Simulation summary

Compound	System	Functional	Remark	Result
amorphous InGaZnO4 of low density (4.75 g/cm³)	O atom (neighbours Ga at 1.87 Å (which has 4 O), In at 2.14 Å (5 O), In at 2.20 Å (4 O); 3.39 Å from the defect) at an O vacancy holding one H (charge 0; as H on metal; the missing O was bonded to 1 In, 1 Ga and 1 Zn; nearest metals Zn at 1.7 Å, Ga at 1.9 Å, In at 2.8 Å, Ga at 3.2 Å and Zn at 3.7 Å)	DFT (r2SCAN)	a learned potential made the glass; it may ionize in a larger cell; this form is never the stable one in HSE06	net s spin on the atom (in its PAW sphere) 0.009 electrons; net p spin on the atom (in its PAW sphere) 0.032 electrons
amorphous oxide with a metal composition of In:Ga:Zn = 1:3:2	O atom (neighbours Ga at 1.90 Å (which has 5 O), Ga at 1.96 Å (5 O), Zn at 2.03 Å (4 O), Zn at 2.12 Å (5 O); 2.67 Å from the defect) at interstitial H (charge 0; as H on metal; nearest metals Zn at 1.6 Å, Ga at 2.5 Å, Zn at 2.8 Å, Ga at 3.0 Å and In at 3.2 Å)	HSE06 on r²SCAN geometries	a learned potential made the glass; the structure isn't a minimum in HSE06; this form is never the stable one in HSE06	net s spin on the atom (in its PAW sphere) 0.004 electrons; net p spin on the atom (in its PAW sphere) 0.081 electrons
non-crystalline In-Ga oxide of metal composition In:Ga = 1:2	O atom (neighbours Ga at 1.82 Å (which has 3 O), Ga at 1.90 Å (6 O), In at 2.16 Å (6 O); 3.12 Å from the defect) at an O vacancy (charge +1; the missing O was bonded to 2 In and 2 Ga; nearest metals Ga at 1.7 Å, In at 2.0 Å, In at 2.4 Å, Ga at 2.5 Å and Ga at 3.4 Å)	DFT (r2SCAN)	a learned potential made the glass; this form is never the stable one in HSE06	net s spin on the atom (in its PAW sphere) 0.003 electrons; net p spin on the atom (in its PAW sphere) 0.044 electrons
non-crystalline Ga-Zn oxide of metal composition Ga:Zn = 1:1	O atom (neighbours Zn at 1.94 Å (which has 3 O), Ga at 1.95 Å (5 O), Zn at 2.01 Å (4 O), Zn at 2.14 Å (3 O); 1.97 Å from the defect) at an O vacancy holding one H (charge 0; as H on metal; the missing O was bonded to 1 Ga and 3 Zn; nearest metals Zn at 1.7 Å, Zn at 2.0 Å, Ga at 2.2 Å, Zn at 2.3 Å and Ga at 3.3 Å)	LAK on r²SCAN geometries	a learned potential made the glass; this form is never the stable one in HSE06	net s spin on the atom (in its PAW sphere) 0.009 electrons; net p spin on the atom (in its PAW sphere) 0.076 electrons
amorphous oxide with a metal composition of In:Ga:Zn = 1:2:1	In atom (neighbours O at 2.03, 2.13, 2.13 and 2.22 Å; nearest metal Ga at 2.93 Å; 2.25 Å from the defect) at an O vacancy (charge +1; the missing O was bonded to 2 In and 1 Ga; nearest metals Ga at 1.9 Å, In at 2.2 Å, In at 2.3 Å, Zn at 2.9 Å and In at 3.7 Å)	LAK on r²SCAN geometries	a learned potential made the glass; this form is never the stable one in HSE06	net s spin on the atom (in its PAW sphere) 0.015 electrons; net p spin on the atom (in its PAW sphere) 0.015 electrons; net d spin on the atom (in its PAW sphere) 0.006 electrons
non-crystalline Ga-Zn oxide of metal composition Ga:Zn = 1:5	O atom (neighbours Zn at 1.94 Å (which has 4 O), Zn at 1.97 Å (3 O), Zn at 2.04 Å (4 O), Zn at 2.06 Å (4 O); 3.19 Å from the defect) at an O vacancy holding one H (charge 0; as H on metal; the missing O was bonded to 4 Zn; nearest metals Zn at 1.9 Å, Zn at 1.9 Å, Zn at 1.9 Å, Zn at 2.7 Å and Zn at 2.9 Å)	HSE06 on r²SCAN geometries	a learned potential made the glass; it may ionize in a larger cell; this form is never the stable one in HSE06	net s spin on the atom (in its PAW sphere) 0.005 electrons; net p spin on the atom (in its PAW sphere) 0.038 electrons
non-crystalline In-Ga oxide of metal composition In:Ga = 2:1	In atom (neighbours O at 2.09, 2.10, 2.12, 2.18 and 2.36 Å; nearest metal Ga at 2.89 Å; 5.04 Å from the defect) at an O vacancy (charge +1; the missing O was bonded to 2 In and 1 Ga; nearest metals Ga at 1.9 Å, In at 2.0 Å, In at 2.7 Å, In at 3.3 Å and In at 3.5 Å)	LAK on r²SCAN geometries	a learned potential made the glass; it may ionize in a larger cell; this form is never the stable one in HSE06	net s spin on the atom (in its PAW sphere) 0.006 electrons; net p spin on the atom (in its PAW sphere) 0.003 electrons; net d spin on the atom (in its PAW sphere) 0.001 electrons
amorphous oxide with a metal composition of In:Ga:Zn = 2:1:1	In atom (neighbours O at 2.03, 2.17, 2.18, 2.18 and 2.20 Å; nearest metal Zn at 2.77 Å; 2.17 Å from the defect) at an O vacancy (charge +1; the missing O was bonded to 1 In, 1 Ga and 1 Zn; nearest metals Zn at 1.7 Å, Ga at 2.0 Å, In at 2.2 Å, Ga at 2.8 Å and Zn at 3.5 Å)	LAK on r²SCAN geometries	a learned potential made the glass; it may ionize in a larger cell; this form is never the stable one in HSE06	net s spin on the atom (in its PAW sphere) 0.015 electrons; net p spin on the atom (in its PAW sphere) 0.031 electrons; net d spin on the atom (in its PAW sphere) 0.015 electrons
amorphous In-Ga-Zn oxide (In:Ga:Zn = 1:1:4)	H atom (neighbours Zn at 1.80 Å (which has 3 O), Zn at 1.87 Å (4 O); nearest O at 2.13 and 2.31 Å) with the most spin in its sphere at an O vacancy holding two H (charge +1; as two H on metals; the missing O was bonded to 2 In and 2 Zn; nearest metals Zn at 2.0 Å, In at 2.0 Å, Zn at 2.2 Å, In at 2.9 Å and Ga at 3.0 Å)	LAK on r²SCAN geometries	a learned potential made the glass; the structure isn't a minimum in HSE06; this form is never the stable one in HSE06	net s spin on the atom (in its PAW sphere) 0.187 electrons
amorphous In-Zn oxide (In:Zn = 1:1)	H atom (neighbours Zn at 1.70 Å (which has 5 O), In at 2.07 Å (4 O), In at 2.43 Å (5 O); nearest O at 2.40 and 2.41 Å) with the most spin in its sphere at interstitial H (charge 0; as H on metal; nearest metals Zn at 1.7 Å, In at 2.1 Å, In at 2.4 Å, In at 3.0 Å and In at 3.3 Å)	HSE06 on r²SCAN geometries	a learned potential made the glass; the structure isn't a minimum in HSE06; this form is never the stable one in HSE06	net s spin on the atom (in its PAW sphere) 0.192 electrons
amorphous oxide with a metal composition of In:Ga:Zn = 4:2:3	O atom (neighbours Ga at 1.81 Å (which has 3 O), Zn at 1.98 Å (4 O), In at 2.11 Å (5 O); 3.19 Å from the defect) at an O vacancy (charge +1; the missing O was bonded to 1 In, 1 Ga and 1 Zn; nearest metals Ga at 1.9 Å, Zn at 2.4 Å, In at 2.5 Å, Zn at 2.9 Å and In at 3.5 Å)	LAK on r²SCAN geometries	a learned potential made the glass; it may ionize in a larger cell; this form is never the stable one in HSE06	net s spin on the atom (in its PAW sphere) 0.007 electrons; net p spin on the atom (in its PAW sphere) 0.055 electrons
amorphous Ga2O3	Ga atom (neighbours O at 1.83, 1.86 and 1.91 Å; nearest metal Ga at 2.74 Å; 1.73 Å from the defect) with the most spin in its sphere at an O vacancy (charge +1; the missing O was bonded to 3 Ga; nearest metals Ga at 1.7 Å, Ga at 1.7 Å, Ga at 1.8 Å, Ga at 3.7 Å and Ga at 3.7 Å)	DFT (r2SCAN)	a learned potential made the glass; this form is never the stable one in HSE06	net s spin on the atom (in its PAW sphere) 0.076 electrons; net p spin on the atom (in its PAW sphere) 0.088 electrons; net d spin on the atom (in its PAW sphere) 0.015 electrons
non-crystalline Ga-Zn oxide of metal composition Ga:Zn = 5:1	O atom (neighbours Ga at 1.78 Å (which has 3 O), Ga at 1.90 Å (5 O), Ga at 2.00 Å (5 O); 3.18 Å from the defect) at an O vacancy (charge +1; the missing O was bonded to 2 Ga and 1 Zn; nearest metals Ga at 1.9 Å, Ga at 1.9 Å, Zn at 2.6 Å, Ga at 3.1 Å and Ga at 3.3 Å)	HSE06 on r²SCAN geometries	a learned potential made the glass; this form is never the stable one in HSE06	net s spin on the atom (in its PAW sphere) 0.003 electrons; net p spin on the atom (in its PAW sphere) 0.059 electrons
amorphous oxide with a metal composition of In:Ga:Zn = 4:1:1	In atom (neighbours O at 2.03, 2.07, 2.11 and 2.13 Å; nearest metal Ga at 3.25 Å; 2.49 Å from the defect) at an O vacancy (charge +1; the missing O was bonded to 4 In; nearest metals In at 2.2 Å, In at 2.3 Å, In at 2.5 Å, In at 2.7 Å and Ga at 3.3 Å)	HSE06 on r²SCAN geometries	a learned potential made the glass; it may ionize in a larger cell; this form is never the stable one in HSE06	net s spin on the atom (in its PAW sphere) 0.006 electrons; net p spin on the atom (in its PAW sphere) 0.000 electrons; net d spin on the atom (in its PAW sphere) 0.001 electrons
amorphous oxide with a metal composition of In:Ga:Zn = 1:1:2	Zn atom (neighbours O at 1.90, 1.99, 2.02 and 2.31 Å; nearest metal Zn at 2.87 Å; 2.35 Å from the defect) at interstitial H (charge 0; as H on metal; nearest metals Zn at 1.7 Å, In at 2.2 Å, Zn at 2.4 Å, Zn at 2.6 Å and Zn at 3.2 Å)	LAK on r²SCAN geometries	a learned potential made the glass; the structure isn't a minimum in HSE06; this form is never the stable one in HSE06	net s spin on the atom (in its PAW sphere) -0.002 electrons; net p spin on the atom (in its PAW sphere) -0.002 electrons; net d spin on the atom (in its PAW sphere) 0.005 electrons
non-crystalline Ga-Zn oxide of metal composition Ga:Zn = 2:1	O atom (neighbours Ga at 1.85 Å (which has 5 O), Ga at 1.90 Å (4 O), Ga at 1.93 Å (3 O); 3.27 Å from the defect) at an O vacancy (charge +1; the missing O was bonded to 3 Ga; nearest metals Ga at 1.7 Å, Ga at 2.4 Å, Zn at 3.3 Å, Zn at 3.4 Å and Ga at 3.5 Å)	DFT (r2SCAN)	a learned potential made the glass; this form is never the stable one in HSE06	net s spin on the atom (in its PAW sphere) 0.007 electrons; net p spin on the atom (in its PAW sphere) 0.052 electrons